Calculated properties

formula	symmetry	system	method	result
Ga₃AlP₂SbAs	Pm	2 + 2 superlattice	DFT (r2SCAN)	formation energy -0.41 eV/atom
Ag₂Ga₂SeSTe₂	P3m1	1 + 1 superlattice	PET-OMat-S (machine-learned potential)	formation energy -0.14 eV/atom
BiSbSeTe₂	-	ultrathin sheet, two layers, turned 180°, Te over Te	MACE-MPA-0+D3(BJ) (machine-learned potential)	adhesion energy between the two layers 0.424 J/m²
Ta₂WCo	Fm3̄m	-	EAM (force field)	Hill shear modulus 53.67 GPa; isotropic Young's modulus in the Voigt–Reuss–Hill (VRH) scheme 145.5 GPa; elastic stiffness coefficient c11 200.2 GPa; elastic stiffness coefficient c12 152.6 GPa; elastic stiffness coefficient c44 91.57 GPa; maximum zone-centre phonon frequency ω_max of the modelled cell 192.9 cm⁻¹
TiMoSeS	P3m1	-	DFT (PBEsol)	calculated electronic band gap 0.00 eV
Zn₃Cd₃S₂Se₂Te₂	Pm	1 + 1 superlattice	DFT (PBE)	average electron effective mass 0.08 m₀
SrCaN	P2/m	1 + 1 superlattice	optB88-vdW	cell volume per atom 26.3 Å³/atom
Be8Cu2MgCd	P-4m2	2 + 2 superlattice	DFT (PBE)	formation energy 0.02 eV/atom